Computed values

| crystal | symmetry | functional | remark | alloy formation energy referenced to the P63/mmc phases of silver and indium [meV per atom] |
|---|---|---|---|---|
| In7Ag | P-6m2 | r²SCAN+SOC | doubtful: it includes the strain energy of another functional's geometry | 41.58 |